Crystal  System  Theory  Remark  Result
Si  gold-tin pair (Au_Si–Sn_Si), spin magnetic moments of 2 and 1 μB in charge states +1 and 0, respectively  DFT (r2SCAN)  the spin is unsure  configuration coordinate displacement ΔQ for the +1/0 transition 2.13 amu^½ Å; largest single-atom relaxation between charge states +1 and 0 0.11 Å
sinoite (Si2N2O)  bismuth substitutional on silicon (Bi_Si), spin magnetic moments of 0 and 1 μB in charge states -1 and -2, respectively  DFT (r2SCAN)  it has rearranged away from the named sites; one charge is never the lowest (negative U)  configuration coordinate displacement ΔQ for the -1/-2 transition 6.23 amu^½ Å; largest single-atom relaxation between charge states -1 and -2 0.39 Å